First-principles data

Compound  Space group  Case  experimental value  Method  Result
monoclinic Co3PtSiGe  Pm  -  -  LDA  electronic density of states near the Fermi level (within about 0.4 eV) 0.939 states/eV per atom; near-E_F spin polarization -20.14 %; largest local magnetic moment (spin contribution) 0.589 Bohr magnetons
tetragonal Ta2Ni  I4/mcm  lattice fixed to that of Zr2Ni  unstrained Ta2Ni (C16, I4/mcm): band gap = 0 eV (a metal, no gap)  r2SCAN  calculated energy band gap 0.00 eV